RPBE//rev-vdW-DF2 gives adsorbed BOC(CH3)(CHC(CH3)(O)) on Ru(0001) (remark: the same calculation in rev-vdW-DF2 missed its lab check; some starts fell apart, so it may be short-lived) a formation energy (against BH3(g), H2O(g), CH4(g) and H2(g)) of 4.82 eV.
ωB97M-V//ωB97X-D3(BJ) predicts that gaseous ZnMe(NHMe) (name: methyl(methylamido)zinc) (remark: not checked against measurements) has a vertical ionization energy of 8.06 eV and an adiabatic ionization energy of 7.85 eV.
PBE0-D3(BJ)//ωB97X-D3(BJ) predicts that gaseous Y(iPr-fmd) (name: (N,N'-diisopropylformamidinato)yttrium) (remark: not checked against measurements) has a vertical ionization energy of 4.88 eV and an adiabatic ionization energy of 4.75 eV.
one-shot HSE06 on r2SCAN+rVV10 orbitals and geometries gives an unsupported (011) nanosheet comprising 4 cationic layers of orthorhombic Pca21-ZrO2 (P_s along c, 1 × (OH⁻ on the + face, H⁺ on the − face) adsorbed per cell of area 38 Å²) (remark: not checked against measurements; sensitive to the arrangement of H; the k-mesh can miss a band edge) an ionisation energy (polarization's positive face) of 7.74 eV, an ionisation energy (polarization's negative face) of 6.69 eV, an electron affinity (polarization's positive face) of 2.53 eV, an electron affinity (polarization's negative face) of 1.48 eV and a theoretical band gap (counting any surface states) of 5.2 eV.
transition-state theory on rev-vdW-DF2//r2SCAN+rVV10 gives the reaction OctPO3H2 → C8H18O3P* + H* (by O-H scission; OctPO3H2 = octylphosphonic acid) on W(110) (clean surface) (surface cell area 1.48 nm², p = 10 Pa) (remark: this method missed its lab check on sticking probabilities; crowded by its periodic images) a Arrhenius activation energy of the reaction from the adsorbed state (250 °C) of 0.11 eV, a log10 of the rate constant of the reaction from the adsorbed state in s⁻¹ (250 °C) of 12.3, a log10 of the reverse rate constant in s⁻¹ (250 °C) of -3.2 and a log10 of the reaction probability per collision (250 °C) of 0.0.
ωB97X-D3(BJ) predicts that gaseous InCl(NH2) (name: amidochloroindium) has a zero-point energy of 0.694 eV, a lowest harmonic wavenumber of 110 cm-1 and a highest harmonic wavenumber of 3641 cm-1.
r2SCAN ΔSCF predicts that the hydrogen–zirconium complex (H(i)–Zr(Si)) in α-quartz SiO2 (charge +1, atom: Si with 4 O at 1.58 to 1.70 Å, 2.3 Å from the defect) (remark: such values missed their lab check; the frozen core may make Si's shifts 10 to 20% too large) has a core-level Si 2p binding-energy shift (relative to the perfect crystal) of 1.39 eV, an initial-state part of the Si 2p shift (relative to the perfect crystal) of 1.42 eV and a final-state (screening) part of the Si 2p shift (relative to the perfect crystal) of -0.03 eV.
harmonic transition-state theory on optB88-vdW//rev-vdW-DF2 predicts that SiHCl3(a) → SiCl3(a) + H(a) on the Si-terminated (111) face of TiSi2, Strukturbericht C54 (remark: the same calculation in rev-vdW-DF2 missed its lab check on barriers; an adsorbed state has a lower form, perhaps behind a barrier; a pose with a barely broken bond is lower; an earlier saddle may be higher; only an estimate, as no saddle converged) has a log10 of the forward rate constant in s⁻¹ (200 °C) of 11.7, a log10 of the forward rate constant in s⁻¹ (300 °C) of 11.7 and a log10 of the forward rate constant in s⁻¹ (400 °C) of 11.8.